Calculated properties

Q: What does r2SCANh give for Ac1 Ba14 Bi6 In6 O42 Ta1 (R-3)?
A: The enthalpy of formation is -2.3 eV/atom.

Q: What does r2SCAN+rVV10 give for Cd1 F3 In1 (Pnma)?
A: The enthalpy of formation is -2.2 eV/atom.

Q: What does r2SCAN+rVV10 give for Bi1 La2 N1 (P4/nmm)?
A: The enthalpy of formation is -1.5 eV/atom.

Task: estimate the DFT-r2SCAN result for La7 Pd3 (P63mc).
Answer: enthalpy of formation -0.5 eV/atom

Task: estimate the r2SCAN+rVV10 result for Cl3 Ge1 Tl1 (Pc).
Answer: enthalpy of formation -1.1 eV/atom

Q: What does DFT-r2SCAN give for C6 Cl4 Sb2 Ti9 (C2/m)?
A: The enthalpy of formation is -1.0 eV/atom.

Task: estimate the r2SCAN+rVV10 result for Bi5 Pt1 Sr8 (I-4).
Answer: enthalpy of formation -1.0 eV/atom

Task: estimate the r2SCAN+D4 result for Ge2 H2 Si5 (Aem2).
Answer: enthalpy of formation 0.0 eV/atom